DFT results

interstitial H in amorphous In-Mg oxide (In:Mg = 5:1) (145-atom sample no. 5) was studied in r2SCAN (remark: a learned potential made the glass; not checked against measurements), where its E_mean over all O sites − E_min (lowest found), charge state +1 equals 0.78 eV and its standard deviation of the energy distribution over all O sites, +1 charge state equals 0.39 eV.
hydrogen interstitial (H_i) in a-In-Ga-Mg-O with In:Ga:Mg = 1:1:1 (154-atom sample no. 3) was studied in r2SCAN (remark: a learned potential made the glass; not checked against measurements), where its E_mean over all O sites − E_min (lowest found), charge state +1 equals 1.02 eV and its standard deviation of the energy distribution over all O sites, +1 charge state equals 0.33 eV.